Formula	Space group	Theory	Result
Rb3NaMg2Br8	P-3m1	r²SCAN+rVV10	mean atomic volume 34.7 A^3/atom
Ba2Ge2Bi	Cmmm	r²SCAN+rVV10	ε2^inter(0.5 eV) 29; ε2^inter(0.75 eV) 15; ε2^inter(1 eV) 20; ε2^inter(1.25 eV) 17; ε2^inter(1.5 eV) 15; ε2^inter(2 eV) 12